We ran DFT (PBEsol) on ordered Mg0.75Zn0.25O (#221) (at 15 GPa) and found that its ε_s is 10.0.
We ran LAK on Cs4SnPb3Br12 (#229) and found that its electron effective mass m* is 0.24 m0.
We ran PBE+D4 on AuSe3 (#123) and found that its formation energy per atom is 0.07 eV per atom.
When CoCuAl2 (#123) is calculated with PET-OMat-S (machine-learned potential) (remark: without LO-TO splitting), the top zone-centre optical mode is 354 1/cm.